Relaxed structures from a DFT study of CO adsorbed on fluorinated rutile GeO2(110), with 5.6 terminal F and 5.6 bridging F per nm²

They can include metastable forms and reference structures, such as a clean host or a free molecule. Learned potentials proposed many of the starting structures, and made any amorphous part.

A slab (CF24Ge48O85), relaxed in r2SCAN+rVV10 with the first 78 atoms held:
158
Lattice="10.6193 0 0 3.3333 10.0826 0 0 0 30" pbc="T T F"
F 0.001 0 5
F 2.326 1.68 5
F 4.652 3.361 5
F 6.977 5.042 5
F 9.302 6.722 5
F 11.627 8.402 5
F 6.473 0.841 5.663
F 8.798 2.521 5.663
F 11.123 4.201 5.662
F 2.83 5.882 5.662
F 5.155 7.562 5.662
F 7.481 9.243 5.663
Ge 0 0.001 6.717
Ge 2.326 1.681 6.717
Ge 4.651 3.361 6.717
Ge 6.977 5.042 6.717
Ge 9.302 6.722 6.717
Ge 11.627 8.403 6.717
O 8.725 0.173 6.83
O 4.22 1.508 6.831
O 11.05 1.853 6.83
O 6.546 3.189 6.831
O 2.756 3.534 6.83
O 8.871 4.869 6.831
O 5.082 5.214 6.83
O 11.197 6.55 6.83
O 7.407 6.895 6.83
O 2.903 8.23 6.83
O 9.733 8.575 6.83
O 5.228 9.91 6.83
Ge 5.31 0.001 6.934
Ge 7.635 1.681 6.933
Ge 9.961 3.361 6.933
Ge 1.667 5.042 6.933
Ge 3.992 6.722 6.933
Ge 6.318 8.403 6.933
O 6.473 0.841 8.081
O 8.798 2.521 8.082
O 11.123 4.201 8.081
O 2.829 5.882 8.081
O 5.155 7.562 8.081
O 7.48 9.243 8.081
O 0.001 0 8.687
O 2.326 1.681 8.687
O 4.651 3.361 8.687
O 6.977 5.042 8.687
O 9.302 6.722 8.687
O 11.628 8.402 8.687
Ge 1.163 0.841 9.883
Ge 3.489 2.521 9.883
Ge 5.814 4.201 9.883
Ge 8.139 5.882 9.883
Ge 10.465 7.562 9.883
Ge 12.79 9.243 9.883
O 8.341 0.704 9.957
Ge 6.473 0.841 10.008
O 4.604 0.977 9.957
O 10.666 2.385 9.957
Ge 8.798 2.521 10.009
O 6.93 2.657 9.957
O 2.373 4.065 9.957
Ge 11.123 4.201 10.009
O 9.255 4.338 9.958
O 4.698 5.745 9.957
Ge 2.83 5.882 10.008
O 11.581 6.018 9.957
O 7.023 7.426 9.957
Ge 5.155 7.562 10.008
O 3.287 7.699 9.958
O 9.349 9.106 9.957
Ge 7.481 9.243 10.008
O 5.612 9.379 9.957
O 0 0.001 11.112
O 2.326 1.681 11.112
O 4.651 3.361 11.112
O 6.976 5.042 11.112
O 9.302 6.722 11.112
O 11.627 8.403 11.112
O 6.473 0.84 11.884
O 8.798 2.521 11.885
O 11.123 4.201 11.885
O 2.829 5.882 11.885
O 5.155 7.562 11.885
O 7.481 9.243 11.884
Ge 0 0 12.988
O 8.751 0.136 13.039
O 4.194 1.544 13.04
Ge 2.326 1.681 12.987
O 11.077 1.817 13.039
O 6.52 3.225 13.038
Ge 4.652 3.361 12.989
O 2.783 3.497 13.039
O 8.845 4.905 13.04
Ge 6.976 5.041 12.989
O 5.108 5.178 13.038
O 11.17 6.585 13.039
Ge 9.302 6.722 12.987
O 7.434 6.858 13.039
O 2.877 8.266 13.039
Ge 11.627 8.402 12.988
O 9.759 8.538 13.039
O 5.202 9.946 13.039
Ge 5.31 0 13.112
Ge 7.635 1.681 13.112
Ge 9.961 3.361 13.113
Ge 1.667 5.041 13.112
Ge 3.993 6.722 13.111
Ge 6.318 8.402 13.112
O 6.473 0.84 14.308
O 8.798 2.52 14.308
O 11.124 4.201 14.308
O 2.831 5.881 14.308
O 5.155 7.561 14.308
O 7.481 9.241 14.307
O 0 0 14.914
O 2.325 1.681 14.913
O 4.652 3.364 14.914
O 6.974 5.041 14.914
O 9.302 6.722 14.913
O 11.628 8.402 14.914
Ge 1.163 0.841 16.061
Ge 3.49 2.52 16.059
Ge 5.814 4.201 16.07
Ge 8.139 5.88 16.059
Ge 10.464 7.562 16.061
Ge 12.79 9.243 16.061
O 8.367 0.668 16.166
O 4.578 1.011 16.162
O 10.693 2.348 16.166
O 6.903 2.693 16.168
O 2.399 4.03 16.166
O 9.231 4.373 16.162
O 4.724 5.709 16.174
O 11.554 6.054 16.163
O 7.049 7.39 16.166
O 3.261 7.734 16.164
O 9.376 9.069 16.166
O 5.586 9.416 16.163
Ge 6.472 0.84 16.278
Ge 8.798 2.521 16.278
Ge 11.124 4.201 16.276
Ge 2.829 5.882 16.275
Ge 5.155 7.563 16.275
Ge 7.481 9.242 16.276
F 0 -0.001 17.332
F 2.326 1.68 17.331
F 4.646 3.351 17.329
F 6.988 5.044 17.329
F 9.303 6.721 17.331
F 11.629 8.402 17.332
F 6.472 0.838 17.994
F 8.8 2.521 17.994
F 11.124 4.202 17.994
F 2.821 5.889 17.995
F 5.151 7.573 17.995
F 7.479 9.242 17.994
C 5.08 5.207 19.825
O 4.656 5.783 20.692

A slab (CF24Ge48O85), relaxed in r2SCAN+rVV10 with the first 78 atoms held:
158
Lattice="10.6193 0 0 3.3333 10.0826 0 0 0 30" pbc="T T F"
F 0.001 0 5
F 2.326 1.68 5
F 4.652 3.361 5
F 6.977 5.042 5
F 9.302 6.722 5
F 11.627 8.402 5
F 6.473 0.841 5.663
F 8.798 2.521 5.663
F 11.123 4.201 5.662
F 2.83 5.882 5.662
F 5.155 7.562 5.662
F 7.481 9.243 5.663
Ge 0 0.001 6.717
Ge 2.326 1.681 6.717
Ge 4.651 3.361 6.717
Ge 6.977 5.042 6.717
Ge 9.302 6.722 6.717
Ge 11.627 8.403 6.717
O 8.725 0.173 6.83
O 4.22 1.508 6.831
O 11.05 1.853 6.83
O 6.546 3.189 6.831
O 2.756 3.534 6.83
O 8.871 4.869 6.831
O 5.082 5.214 6.83
O 11.197 6.55 6.83
O 7.407 6.895 6.83
O 2.903 8.23 6.83
O 9.733 8.575 6.83
O 5.228 9.91 6.83
Ge 5.31 0.001 6.934
Ge 7.635 1.681 6.933
Ge 9.961 3.361 6.933
Ge 1.667 5.042 6.933
Ge 3.992 6.722 6.933
Ge 6.318 8.403 6.933
O 6.473 0.841 8.081
O 8.798 2.521 8.082
O 11.123 4.201 8.081
O 2.829 5.882 8.081
O 5.155 7.562 8.081
O 7.48 9.243 8.081
O 0.001 0 8.687
O 2.326 1.681 8.687
O 4.651 3.361 8.687
O 6.977 5.042 8.687
O 9.302 6.722 8.687
O 11.628 8.402 8.687
Ge 1.163 0.841 9.883
Ge 3.489 2.521 9.883
Ge 5.814 4.201 9.883
Ge 8.139 5.882 9.883
Ge 10.465 7.562 9.883
Ge 12.79 9.243 9.883
O 8.341 0.704 9.957
Ge 6.473 0.841 10.008
O 4.604 0.977 9.957
O 10.666 2.385 9.957
Ge 8.798 2.521 10.009
O 6.93 2.657 9.957
O 2.373 4.065 9.957
Ge 11.123 4.201 10.009
O 9.255 4.338 9.958
O 4.698 5.745 9.957
Ge 2.83 5.882 10.008
O 11.581 6.018 9.957
O 7.023 7.426 9.957
Ge 5.155 7.562 10.008
O 3.287 7.699 9.958
O 9.349 9.106 9.957
Ge 7.481 9.243 10.008
O 5.612 9.379 9.957
O 0 0.001 11.112
O 2.326 1.681 11.112
O 4.651 3.361 11.112
O 6.976 5.042 11.112
O 9.302 6.722 11.112
O 11.627 8.403 11.112
O 6.473 0.84 11.884
O 8.799 2.52 11.885
O 11.124 4.201 11.885
O 2.83 5.882 11.885
O 5.155 7.562 11.885
O 7.481 9.242 11.884
Ge 0.001 0 12.988
O 8.751 0.137 13.04
O 4.194 1.544 13.039
Ge 2.326 1.681 12.987
O 11.077 1.817 13.04
O 6.52 3.224 13.037
Ge 4.652 3.361 12.989
O 2.783 3.497 13.04
O 8.845 4.905 13.039
Ge 6.976 5.041 12.989
O 5.108 5.178 13.039
O 11.171 6.586 13.038
Ge 9.302 6.722 12.987
O 7.434 6.858 13.04
O 2.877 8.266 13.038
Ge 11.628 8.402 12.988
O 9.759 8.539 13.04
O 5.202 9.947 13.038
Ge 5.31 0 13.112
Ge 7.635 1.681 13.112
Ge 9.961 3.361 13.112
Ge 1.667 5.042 13.112
Ge 3.993 6.722 13.112
Ge 6.318 8.402 13.112
O 6.473 0.841 14.308
O 8.797 2.521 14.308
O 11.123 4.202 14.308
O 2.83 5.882 14.308
O 5.155 7.562 14.308
O 7.48 9.243 14.307
O 0.001 -0.001 14.914
O 2.327 1.679 14.913
O 4.655 3.36 14.914
O 6.976 5.038 14.914
O 9.303 6.72 14.913
O 11.628 8.401 14.914
Ge 1.164 0.84 16.061
Ge 3.489 2.521 16.059
Ge 5.815 4.2 16.07
Ge 8.139 5.881 16.059
Ge 10.465 7.561 16.061
Ge 12.791 9.241 16.061
O 8.368 0.667 16.164
O 4.58 1.012 16.167
O 10.694 2.347 16.163
O 6.905 2.692 16.174
O 2.397 4.029 16.162
O 9.23 4.372 16.167
O 4.725 5.708 16.167
O 11.554 6.054 16.166
O 7.05 7.391 16.162
O 3.261 7.734 16.166
O 9.376 9.068 16.163
O 5.586 9.415 16.166
Ge 6.473 0.838 16.275
Ge 8.8 2.52 16.275
Ge 11.124 4.201 16.276
Ge 2.83 5.881 16.278
Ge 5.156 7.561 16.277
Ge 7.481 9.242 16.276
F 0 0 17.332
F 2.326 1.681 17.331
F 4.641 3.358 17.329
F 6.983 5.051 17.329
F 9.302 6.722 17.331
F 11.628 8.403 17.332
F 6.478 0.827 17.994
F 8.809 2.512 17.995
F 11.124 4.199 17.994
F 2.829 5.88 17.994
F 5.157 7.563 17.994
F 7.483 9.241 17.994
C 6.554 3.177 19.821
O 6.977 2.59 20.681

A slab (CF24Ge48O85), relaxed in r2SCAN+rVV10 with the first 78 atoms held:
158
Lattice="10.6193 0 0 3.3333 10.0826 0 0 0 30" pbc="T T F"
F 0.001 0 5
F 2.326 1.68 5
F 4.652 3.361 5
F 6.977 5.042 5
F 9.302 6.722 5
F 11.627 8.402 5
F 6.473 0.841 5.663
F 8.798 2.521 5.663
F 11.123 4.201 5.662
F 2.83 5.882 5.662
F 5.155 7.562 5.662
F 7.481 9.243 5.663
Ge 0 0.001 6.717
Ge 2.326 1.681 6.717
Ge 4.651 3.361 6.717
Ge 6.977 5.042 6.717
Ge 9.302 6.722 6.717
Ge 11.627 8.403 6.717
O 8.725 0.173 6.83
O 4.22 1.508 6.831
O 11.05 1.853 6.83
O 6.546 3.189 6.831
O 2.756 3.534 6.83
O 8.871 4.869 6.831
O 5.082 5.214 6.83
O 11.197 6.55 6.83
O 7.407 6.895 6.83
O 2.903 8.23 6.83
O 9.733 8.575 6.83
O 5.228 9.91 6.83
Ge 5.31 0.001 6.934
Ge 7.635 1.681 6.933
Ge 9.961 3.361 6.933
Ge 1.667 5.042 6.933
Ge 3.992 6.722 6.933
Ge 6.318 8.403 6.933
O 6.473 0.841 8.081
O 8.798 2.521 8.082
O 11.123 4.201 8.081
O 2.829 5.882 8.081
O 5.155 7.562 8.081
O 7.48 9.243 8.081
O 0.001 0 8.687
O 2.326 1.681 8.687
O 4.651 3.361 8.687
O 6.977 5.042 8.687
O 9.302 6.722 8.687
O 11.628 8.402 8.687
Ge 1.163 0.841 9.883
Ge 3.489 2.521 9.883
Ge 5.814 4.201 9.883
Ge 8.139 5.882 9.883
Ge 10.465 7.562 9.883
Ge 12.79 9.243 9.883
O 8.341 0.704 9.957
Ge 6.473 0.841 10.008
O 4.604 0.977 9.957
O 10.666 2.385 9.957
Ge 8.798 2.521 10.009
O 6.93 2.657 9.957
O 2.373 4.065 9.957
Ge 11.123 4.201 10.009
O 9.255 4.338 9.958
O 4.698 5.745 9.957
Ge 2.83 5.882 10.008
O 11.581 6.018 9.957
O 7.023 7.426 9.957
Ge 5.155 7.562 10.008
O 3.287 7.699 9.958
O 9.349 9.106 9.957
Ge 7.481 9.243 10.008
O 5.612 9.379 9.957
O 0 0.001 11.112
O 2.326 1.681 11.112
O 4.651 3.361 11.112
O 6.976 5.042 11.112
O 9.302 6.722 11.112
O 11.627 8.403 11.112
O 6.472 0.841 11.884
O 8.798 2.522 11.883
O 11.127 4.204 11.888
O 2.83 5.882 11.888
O 5.152 7.56 11.888
O 7.48 9.243 11.883
Ge 0 0.001 12.987
O 8.751 0.138 13.038
O 4.194 1.543 13.039
Ge 2.325 1.68 12.987
O 11.077 1.818 13.037
O 6.521 3.225 13.039
Ge 4.651 3.362 12.987
O 2.783 3.496 13.041
O 8.846 4.906 13.038
Ge 6.977 5.042 12.987
O 5.109 5.177 13.041
O 11.169 6.586 13.041
Ge 9.301 6.722 12.987
O 7.432 6.858 13.037
O 2.876 8.268 13.041
Ge 11.627 8.403 12.988
O 9.757 8.539 13.038
O 5.201 9.946 13.038
Ge 5.308 0 13.111
Ge 7.637 1.682 13.111
Ge 9.963 3.363 13.107
Ge 1.674 5.047 13.123
Ge 3.986 6.717 13.123
Ge 6.316 8.401 13.106
O 6.472 0.841 14.306
O 8.802 2.524 14.306
O 11.126 4.201 14.311
O 2.83 5.881 14.326
O 5.155 7.56 14.311
O 7.476 9.24 14.305
O 0.001 0.007 14.913
O 2.322 1.677 14.913
O 4.651 3.361 14.908
O 6.982 5.044 14.913
O 9.295 6.723 14.913
O 11.625 8.406 14.907
Ge 1.162 0.841 16.067
Ge 3.491 2.514 16.054
Ge 5.82 4.196 16.053
Ge 8.139 5.883 16.066
Ge 10.458 7.569 16.055
Ge 12.786 9.251 16.055
O 8.367 0.675 16.157
O 4.576 1.008 16.156
O 10.694 2.353 16.174
O 6.909 2.693 16.156
O 2.402 4.016 16.186
O 9.234 4.375 16.172
O 4.736 5.702 16.186
O 11.54 6.062 16.174
O 7.045 7.39 16.173
O 3.258 7.751 16.174
O 9.368 9.072 16.157
O 5.583 9.411 16.173
Ge 6.472 0.841 16.269
Ge 8.799 2.522 16.275
Ge 11.122 4.201 16.261
Ge 5.156 7.564 16.261
Ge 7.479 9.243 16.275
Ge 2.827 5.886 16.355
F 10.616 0.012 17.333
F 2.328 1.668 17.333
F 4.677 3.326 17.316
F 6.988 5.036 17.333
F 9.291 6.729 17.333
F 11.6 8.439 17.312
F 6.47 0.843 17.985
F 8.8 2.526 17.993
F 11.172 4.236 17.989
F 5.111 7.525 17.989
F 7.476 9.242 17.993
C 2.777 5.959 18.378
F 3.473 4.947 18.929
O 12.842 6.767 19.026
